Calculations on an undercoordinated In with one dangling bond, two bonds to P and one to O near the interface of Al₂O₃-capped, In-terminated InP(001) (0.3 Å into InP from its cation-terminated (001) underside, which forms interface 2 with Al₂O₃) with HISS (remark: one site in one model; shallow levels aren't counted; the defect moves or rebonds away from this site) yield a charge state with the lowest formation energy at every Fermi level in the InP gap of 1 e.